Calculations on CaSnS2 in No. 123 with DFT (LDA) (remark: doubtful) yield an energy relative to the P21/m structure of -21.58 meV/atom.